DFT results

## ZnAs (space group Pbca, No. 61), temperature: 600, bands: hse06, doping: 19
Boltzmann transport at a constant relaxation time (r2SCAN's bands fitted to HSE06's, with spin-orbit coupling) results
Seebeck coefficient with 10¹⁹ holes per cm³ at 600 K from the bands alone: 309 μV/K
conductivity mass with 10¹⁹ holes per cm³ at 600 K: 0.34 mₑ
complexity factor with 10¹⁹ holes per cm³ at 600 K: 2.0
peak power factor with holes at 600 K for 10 fs: 13.9 μW/(cm K²)
peak power factor with holes at 600 K for 10 fs along the best axis: 18.6 μW/(cm K²)
ratio of the best axis's peak power factor with holes at 600 K to the worst axis's at that doping: 1.9

## Ta2Mo (space group I4/mmm, No. 139)
Ziman's formula (on r2SCAN's electron-phonon coupling, with PBEsol's spin-orbit correction) results
rise of the phonon-limited resistivity with temperature at 300 K in r2SCAN, with any correction for spin-orbit coupling: 0.360 % per K

## Ca2CdN2 (space group I4/mmm, No. 139)
G0W0 with spin-orbit coupling results
computed band gap: 0.96 eV

## Ir7Zn5B3 (space group Pmma)
r²SCAN results
bulk modulus: 241 GPa

## Cu2InAlSe2S2 (space group P1)
r2SCAN+rVV10 results
lattice thermal conductivity along a at 300 K by the Boltzmann equation in r2SCAN: 5.33 W/(m K)
lattice thermal conductivity along b at 300 K by the Boltzmann equation in r2SCAN: 5.32 W/(m K)
lattice thermal conductivity along c at 300 K by the Boltzmann equation in r2SCAN: 5.54 W/(m K)
free path beyond which half of the heat is carried at 300 K by the Boltzmann equation in r2SCAN: 158.5 nm
mean lattice thermal conductivity with one isotope of each element at 300 K by the Boltzmann equation in r2SCAN: 5.41 W/(m K)
share of the heat-carrying phonons' scattering that is by four-phonon collisions at 300 K by the Boltzmann equation in r2SCAN: 13.0 %

## Co3Ni7 (space group C2/m)
r2SCAN, quasi-harmonic to first order results
mean linear thermal expansion at 300 K by r2SCAN: 10.5 10⁻⁶/K
mean linear thermal expansion from 300 to 1000 K by r2SCAN: 11.2 10⁻⁶/K
mean Grüneisen parameter at 300 K by r2SCAN: 1.80
thermal pressure coefficient at 300 K by r2SCAN: 6.62 MPa/K

## Y3GaC (space group Pm-3m, No. 221)
r²SCAN results
width of the hyperbolic range of photon energy: 0.00 eV
chroma C*: 8
lightness L*: 73
redness a*: 3
yellowness b*: -7
share of sunlight that a flat surface absorbs: 54 %

## monoclinic AgSbS2 (space group C2/c, No. 15)
r2SCAN+rVV10 results
bulk modulus: 32 GPa